Simulation summary

## FeCa8Ge (P4/nmm), wavelength: 555, thickness: 10
r²SCAN, for the best-conducting or the mean polarisation results
remark: above a zero of ε1 at 0.14 eV that is too damped to count
energy of the lowest plasmon for the best-conducting or the mean polarisation: 3.98 eV

## AlFeF6 (R-3), temperature: 300
r²SCAN+U results
remark: without scattering by spins
lattice thermal conductivity in its best direction at 300 K by the Boltzmann equation in r2SCAN+U: 11.54 W/(m K)
mean lattice thermal conductivity with one isotope of each element at 300 K by the Boltzmann equation in r2SCAN+U: 9.18 W/(m K)
lattice thermal conductivity along a at 300 K by the Boltzmann equation in r2SCAN+U: 7.99 W/(m K)
lattice thermal conductivity along b at 300 K by the Boltzmann equation in r2SCAN+U: 7.99 W/(m K)
lattice thermal conductivity along c at 300 K by the Boltzmann equation in r2SCAN+U: 11.54 W/(m K)

## MgAgYTe3 (R3m)
r²SCANh results
formation energy: -1.12 eV/atom

## MoO5S (P4/n), double counting: following, kelvin: 600
r²SCAN+DMFT at 600 K, paramagnetic results
remark: probably too wide
paramagnet's gap by DMFT: 1.7 eV

## Zn3Li2Ge3P4S4 (P-4), temperature: 300
Boltzmann equation in r²SCAN results
mean lattice thermal conductivity at 300 K by the Boltzmann equation in r2SCAN: 14.02 W/(m K)
lattice thermal conductivity in r2SCAN at 300 K in the worst direction: 5.54 W/(m K)
ratio of the lattice thermal conductivity in r2SCAN at 300 K in the best direction to that in the worst: 3.3
mean width of the phonons, as a share of their frequency, in r2SCAN at 300 K: 0.9 %
share of the lattice thermal conductivity that is tunnelling between modes at 300 K by the Boltzmann equation in r2SCAN: 1.15 %

## Sn3ZrO8 (P2/m)
HSE06 results
calculated least direct gap: 3.39 eV

## Zn2BaTlKSi2Te8 (P222)
HSE06 results
formation energy: -0.68 eV/atom

## lithium nickel oxide (I-4m2)
r²SCAN+U results
volume: 8.3 Å³/atom

## Mo2MgN4H2 (P-3m1)
r²SCAN+rVV10 results
bulk modulus: 130 GPa

## Al2Mo (P6_222), (10-10) surface
r2SCAN results
surface energy: 1.60 J/m2

## Rb3Te (Pnma)
r2SCAN results
formation energy: -0.81 eV/atom

## OsTeSe (P2_13)
HSE06 results
calculated least direct gap: 0.78 eV